IrO2 (P42/mnm) by the Boltzmann equation for a metal (on r2SCAN's electron-phonon coupling, with PBEsol's spin-orbit correction) → r2SCAN electron mean free path at room temperature, including any spin-orbit correction 11.8 nm, r2SCAN electron-phonon resistivity at room temperature, SOC-corrected where applicable 13.25 μΩ cm, electrical resistivity of a square nanowire 8 nm wide at room temperature (r2SCAN, with any SOC correction) 24.2 μΩ cm, Drude transport lifetime τ_tr at room temperature 33.6 fs, maximum-to-minimum directional resistivity ratio from r2SCAN with any spin-orbit coupling correction 1.63, r2SCAN electron-phonon resistivity at room temperature in the lowest-resistivity direction, including any SOC correction 11.53 μΩ cm